Simulation summary

Within LDA, SrCa3Au8Al4 in Imm2 (remark: doubtful: it includes the strain energy of another functional's geometry) is found to have a ΔE_mix vs. P63/mmc CaAu₂Al and P63/mmc SrAu₂Al of 16.63 meV atom⁻¹.